Calculated properties

When tetragonal Li2TlAsS4 in #121 ((100)-plane biaxial strain: +1.5%) is calculated with LDA, the median optical transition energy is 4.567 eV, the strain energy per atom is 1.235 meV per atom and the direction-averaged in-plane stress σ_ip (positive for tension) is 0.702 GPa.
When monoclinic InAl3N4 in #6 is calculated with r²SCAN, the mean atomic volume is 11.6 Å³/atom.
When tetragonal Pd6SbTe2 in #107 is calculated with PBEsol, the lowest q = 0 optical phonon frequency ν_opt (minus sign if imaginary) is 49.22 cm-1.
When C6H5ClN2 in P-1 is calculated with PET-OMat-S+D3(BJ) (machine-learned potential), the lowest q = 0 optical phonon frequency ν_opt (minus sign if imaginary) is 53.34 cm-1.
When a 2D sheet of SnS2 is calculated with LDA (remark: without LO-TO splitting), the highest optical phonon frequency at Γ is 362 cm-1.
We ran r²SCAN on triclinic AgGaClBr3 in #1 (remark: without LO-TO splitting) and found that its highest optical phonon frequency at Γ is 347 cm-1.
When trigonal ScGe2SbTe5 in #156 (at a pressure of 2 GPa) is calculated with rev-vdW-DF2, the mean atomic volume is 28.0 Å³/atom.
We ran LAK on hexagonal Ga2Te3 in #169 and found that its calculated bandgap is 1.18 eV. As measured, Ga2Te3 (sphalerite type, F-43m) has a band gap of 1.1 eV.
When W3MoCu2Al10 in P4/mmm (-0.5% biaxial strain in the (001) plane) is calculated with HSE06, the calculated bandgap is 0.00 eV.
When Co2NiAg3 in P3m1 (+2% biaxial strain in the (0001) plane, other dimensions held) is calculated with r²SCAN, the density of states within about 0.2 eV of the Fermi energy is 0.722 states/eV per atom, the spin polarization P close to the Fermi level is -60.95 % and the maximum local spin moment is 2.047 Bohr magnetons.
We ran PBEsol on orthorhombic InWN3 in #26 and found that its threshold energy for strong absorption (10 per micrometer) is 1.858 eV, its reflectance at 589 nm is 43.67 %, its n(589 nm) is 4.644, its extinction coefficient at 589 nm is 1.060, its n(193 nm) is 2.181 and its extinction coefficient at 193 nm is 1.879.
We ran HSE06 on tetragonal URuSn5 in #123 and found that its calculated bandgap is 0.00 eV.
When monoclinic Sc3Ag3Te2Se4 in #12 (strained +3.38% in shear between [001] and [010]) is calculated with r²SCAN, the strain energy per atom is 1.010 meV per atom and the tangential stress is 0.410 GPa.
When cubic Ba2FeNbO6 in #225 is calculated with PET-OMat-S (machine-learned potential) (remark: not the ground state), the mean atomic volume is 13.9 Å³/atom.
We ran HSE06 on tetragonal RbCdCl2Br in #123 (cell parameters taken from CsCdCl2Br) and found that its bulk modulus B_0 is 28 GPa.
When trigonal TiWAl10 in #149 ((0001)-plane biaxial strain: +1.5%) is calculated with r²SCAN (remark: doubtful), the magnetic moment per atom is 0.10 μB per atom.